Calculated properties

Formula & Space group & Theory & Result \\
\hline
Na$_{3}$AgU$_{2}$Te$_{6}$ & C2/m, No. 12 & HSE06 & calculated lowest direct bandgap 1.49 eV \\
NaLaZr$_{2}$O$_{6}$ & Imm2, No. 44 & r²SCAN & distance to the convex hull 42 meV per atom; cohesive energy per atom 6.80 eV/atom; theoretical density 5.41 g/cm3 \\
In$_{2}$RhS$_{4}$ & Imma, No. 74 & HSE06 & calculated band gap including spin-orbit coupling 0.00 eV \\
RbHf2Cl9 & P2/c & r²SCAN+rVV10 & binding energy per atom relative to free atoms (SOC included) 4.32 eV/atom \\
MnPd$_{5}$Zn$_{2}$ & I4/mmm, No. 139 & r²SCAN & worst-axis resistivity scaling figure of merit ρ$_{0}$ × λ 32.6 ×10⁻¹⁶ Ω m² \\
C$_{11}$H$_{13}$BrO & P2$_{1}$, No. 4 & HSE06 & calculated E$_{gap}$ 4.88 eV \\
Na$_{5}$CuO$_{4}$ & P4/nmm, No. 129 & r²SCAN & main component V$_{zz}$ of the EFG tensor at Cu -5.03 ×10²¹ V/m²; electric field gradient asymmetry η at the copper nucleus 0.00; absolute value of the nuclear quadrupole coupling constant of copper 26.8 MHz; Cu NQR frequency ν$_{NQR}$ (highest line) 13.4 MHz; main component V$_{zz}$ of the EFG tensor at O 12.3 ×10²¹ V/m²; electric field gradient asymmetry η at the oxygen nucleus 0.42 \\
BaSrCu$_{4}$Si$_{2}$ & P$\bar{6}$m2, No. 187 & r²SCAN & G-modulus 30.4 GPa; E-modulus 79.2 GPa; ν 0.30; theoretical density 5.45 g/cm3; bulk modulus of elasticity 64.7 GPa; universal anisotropy index A^U 3.6 \\
Sc$_{6}$PN$_{2}$S$_{3}$ & C2/m, No. 12 & r²SCAN & C44 112 GPa; C55 86.0 GPa; C66 83.2 GPa; C15 12.7 GPa; C25 -6.2 GPa; C35 -1.8 GPa \\
Rb$_{3}$TlO$_{3}$ & P2$_{1}$/c, No. 14 & r²SCAN & m*$_{h}$,b 23 mₑ; m* of holes at 10° from the normal to (100) 39 mₑ \\
UCr$_{4}$C$_{4}$ & I4/m, No. 87 & r²SCAN & density of states at the Fermi level with spin-orbit coupling 0.48 per eV per atom \\
SrPdAuSn$_{2}$ & P4/nmm, No. 129 & r²SCAN & spectral width of the indefinite-permittivity range 0.00 eV; mean imaginary part of the interband dielectric function from 800 to 2500 nm 30 \\
K3CmSb2O6 & P-3m1 & r²SCAN & number of electrons in occupied 3p states per K atom 6.0; band center ε_3p − E$_{VBM}$ of occupied K states -13.08 eV; Cm 6d orbital occupancy per atom 1.3; occupied Cm 6d band center relative to the VBM -3.15 eV; Cm 5f orbital occupancy per atom 7.1; occupied Cm 5f band center relative to the VBM -0.87 eV \\
Cu$_{14}$AlSi & Amm2, No. 38 & r²SCAN & mean Bader charge on copper atoms -0.10 e; mean Bader charge on aluminum atoms 1.79 e; mean Bader charge on silicon atoms -0.40 e \\
RbNa3Ag2Sb2 & Pm & HSE06 & calculated lowest direct bandgap 1.32 eV; calculated band gap including spin-orbit coupling 0.93 eV; calculated lowest direct bandgap including spin-orbit interaction 1.17 eV \\
NaTlF4 & P3121 & r²SCAN & K$_{0}$ 66 GPa \\